Within DFT-HSE06, K3RbBeSb2 (potassium rubidium beryllium antimonide) (R3m, rhombohedral) is found to have a calculated smallest direct gap of 1.644 eV.